DFT results

| formula | symmetry | system | method | result |
|---|---|---|---|---|
| rhombohedral AlBNAs (11-20) surface | R3m, #160 | 4.9 Å film | DFT (PBEsol) | average nearest-neighbour interatomic distance 1.712 Å; film thickness t from the outermost nuclear positions 3.877 Å; smallest interatomic separation 1.409 Å |
| GaPO4 | I-4 | (100) surface, 4.9 Å film | DFT (PBEsol) | average nearest-neighbour interatomic distance 1.582 Å; film thickness t from the outermost nuclear positions 4.329 Å; smallest interatomic separation 1.464 Å |
| rock-salt scandium nitride (110) surface | Fm-3m, #225 | 8.0 Å film | DFT (PBE) | average nearest-neighbour interatomic distance 2.165 Å; film thickness t from the outermost nuclear positions 6.212 Å; smallest interatomic separation 2.134 Å |
| monoclinic GaIn5Te2Se4 | Cm, #8 | isolated sheet, 2 layers | PBE+D3(BJ) | average nearest-neighbour interatomic distance 2.665 Å; height difference Δz between the highest and lowest atoms 14.00 Å; mean interlayer d-spacing 8.395 Å |
| rhombohedral Mo2N (dimolybdenum nitride) | R-3m, #166 | (10-11) surface plane, 4.9 Å film | DFT (PBEsol) | average nearest-neighbour interatomic distance 2.048 Å; film thickness t from the outermost nuclear positions 3.037 Å; smallest interatomic separation 2.025 Å |
| orthorhombic Fe5Ni intermetallic | Cmmm, #65 | (010) surface plane, 12.1 Å film | DFT (PBE) | average nearest-neighbour interatomic distance 2.445 Å; film thickness t from the outermost nuclear positions 9.993 Å; smallest interatomic separation 2.420 Å |
| BaSn3 | P63/mmc | (0001) surface, 5.4 Å film | DFT (PBEsol) | average nearest-neighbour interatomic distance 3.194 Å; film thickness t from the outermost nuclear positions 3.149 Å; smallest interatomic separation 3.049 Å |
| hexagonal CaAgP (calcium silver phosphide) | P-62m, #189 | (10-10) surface plane, 18.0 Å film | DFT (PBEsol) | average nearest-neighbour interatomic distance 2.689 Å; film thickness t from the outermost nuclear positions 16.89 Å; smallest interatomic separation 2.549 Å |